First-principles data

* Mg$_4$AuGa$_3$ [P4/mmm]: r2SCAN bare plasma frequency ω$_{pl}$ 8.68 eV, rms band velocity at the Fermi level 13.0 ×10⁵ m/s, interconnect figure of merit ρλ 8.99 ×10⁻¹⁶ Ω m², smallest principal plasma frequency 8.64 eV, maximum plasma frequency 8.74 eV, ρλ product along the best axis 8.88 ×10⁻¹⁶ Ω m²
* Y2NiTe [Cmcm]: r2SCAN bare plasma frequency ω$_{pl}$ 2.34 eV, rms band velocity at the Fermi level 3.02 ×10⁵ m/s, interconnect figure of merit ρλ 28.6 ×10⁻¹⁶ Ω m², smallest principal plasma frequency 1.03 eV, maximum plasma frequency 2.93 eV, ρλ product along the best axis 18.2 ×10⁻¹⁶ Ω m²
* Ni$_2$PtSi [P4/mmm]: r2SCAN bare plasma frequency ω$_{pl}$ 2.51 eV, rms band velocity at the Fermi level 2.85 ×10⁵ m/s, interconnect figure of merit ρλ 22.8 ×10⁻¹⁶ Ω m², smallest principal plasma frequency 2.44 eV, maximum plasma frequency 2.55 eV, ρλ product along the best axis 21.9 ×10⁻¹⁶ Ω m²
* La$_6$PtSe$_3$S$_2$ [C2/m]: r2SCAN+rVV10 bare plasma frequency ω$_{pl}$ 2.37 eV, rms band velocity at the Fermi level 3.44 ×10⁵ m/s, interconnect figure of merit ρλ 32.3 ×10⁻¹⁶ Ω m², smallest principal plasma frequency 1.56 eV, maximum plasma frequency 2.90 eV, ρλ product along the best axis 22.9 ×10⁻¹⁶ Ω m²
* La2Ir2Pt2P3 [I-4m2]: r2SCAN bare plasma frequency ω$_{pl}$ 2.65 eV, rms band velocity at the Fermi level 3.22 ×10⁵ m/s, interconnect figure of merit ρλ 27.3 ×10⁻¹⁶ Ω m², smallest principal plasma frequency 1.95 eV, maximum plasma frequency 2.93 eV, ρλ product along the best axis 22.7 ×10⁻¹⁶ Ω m²
* Sc$_3$Mg$_{13}$ [Amm2]: r2SCAN bare plasma frequency ω$_{pl}$ 3.05 eV, rms band velocity at the Fermi level 3.42 ×10⁵ m/s, interconnect figure of merit ρλ 20.7 ×10⁻¹⁶ Ω m², smallest principal plasma frequency 2.42 eV, maximum plasma frequency 3.42 eV, ρλ product along the best axis 18.0 ×10⁻¹⁶ Ω m²
* Y2Ni2Pd [Immm]: r2SCAN bare plasma frequency ω$_{pl}$ 3.92 eV, rms band velocity at the Fermi level 3.62 ×10⁵ m/s, interconnect figure of merit ρλ 12.8 ×10⁻¹⁶ Ω m², smallest principal plasma frequency 3.42 eV, maximum plasma frequency 4.27 eV, ρλ product along the best axis 10.7 ×10⁻¹⁶ Ω m²
* SrAuZn$_2$Sn [Imm2]: r2SCAN bare plasma frequency ω$_{pl}$ 5.45 eV, rms band velocity at the Fermi level 7.86 ×10⁵ m/s, interconnect figure of merit ρλ 13.6 ×10⁻¹⁶ Ω m², smallest principal plasma frequency 4.98 eV, maximum plasma frequency 5.74 eV, ρλ product along the best axis 11.9 ×10⁻¹⁶ Ω m²
* La$_2$NiRhO$_6$ [C2/m]: r2SCAN+U bare plasma frequency ω$_{pl}$ 0.24 eV, rms band velocity at the Fermi level 0.75 ×10⁵ m/s, interconnect figure of merit ρλ 708 ×10⁻¹⁶ Ω m², smallest principal plasma frequency 0.16 eV, maximum plasma frequency 0.31 eV, ρλ product along the best axis 444 ×10⁻¹⁶ Ω m²
* Ca$_3$Ag$_2$Zn$_2$Sb$_4$ [P$\bar{3}$m1]: r2SCAN+rVV10 bare plasma frequency ω$_{pl}$ 1.28 eV, rms band velocity at the Fermi level 5.38 ×10⁵ m/s, interconnect figure of merit ρλ 188 ×10⁻¹⁶ Ω m², smallest principal plasma frequency 0.23 eV, maximum plasma frequency 1.56 eV, ρλ product along the best axis 128 ×10⁻¹⁶ Ω m²
* Ca3Pd3Al [Cmcm]: r2SCAN bare plasma frequency ω$_{pl}$ 3.51 eV, rms band velocity at the Fermi level 4.80 ×10⁵ m/s, interconnect figure of merit ρλ 20.9 ×10⁻¹⁶ Ω m², smallest principal plasma frequency 2.58 eV, maximum plasma frequency 4.50 eV, ρλ product along the best axis 14.9 ×10⁻¹⁶ Ω m²
* La$_2$Ir$_3$Sn [R$\bar{3}$m]: r2SCAN bare plasma frequency ω$_{pl}$ 4.09 eV, rms band velocity at the Fermi level 4.43 ×10⁵ m/s, interconnect figure of merit ρλ 14.0 ×10⁻¹⁶ Ω m², smallest principal plasma frequency 3.60 eV, maximum plasma frequency 4.91 eV, ρλ product along the best axis 10.5 ×10⁻¹⁶ Ω m²
* RhAuZn$_4$ [Immm]: r2SCAN bare plasma frequency ω$_{pl}$ 5.11 eV, rms band velocity at the Fermi level 7.68 ×10⁵ m/s, interconnect figure of merit ρλ 15.3 ×10⁻¹⁶ Ω m², smallest principal plasma frequency 4.13 eV, maximum plasma frequency 6.48 eV, ρλ product along the best axis 9.35 ×10⁻¹⁶ Ω m²
* Sr$_3$O$_2$F [Cmcm]: r2SCAN bare plasma frequency ω$_{pl}$ 1.81 eV, rms band velocity at the Fermi level 4.70 ×10⁵ m/s, interconnect figure of merit ρλ 73.1 ×10⁻¹⁶ Ω m², smallest principal plasma frequency 1.00 eV, maximum plasma frequency 2.78 eV, ρλ product along the best axis 33.9 ×10⁻¹⁶ Ω m²
* La$_3$Rh$_4$In$_2$ [C2/m]: r2SCAN bare plasma frequency ω$_{pl}$ 3.29 eV, rms band velocity at the Fermi level 3.98 ×10⁵ m/s, interconnect figure of merit ρλ 19.3 ×10⁻¹⁶ Ω m², smallest principal plasma frequency 2.37 eV, maximum plasma frequency 4.09 eV, ρλ product along the best axis 13.4 ×10⁻¹⁶ Ω m²
* Zr$_2$Mo$_3$Ge$_4$ [P2$_1$/c]: r2SCAN bare plasma frequency ω$_{pl}$ 2.74 eV, rms band velocity at the Fermi level 2.74 ×10⁵ m/s, interconnect figure of merit ρλ 19.1 ×10⁻¹⁶ Ω m², smallest principal plasma frequency 2.47 eV, maximum plasma frequency 2.95 eV, ρλ product along the best axis 17.0 ×10⁻¹⁶ Ω m²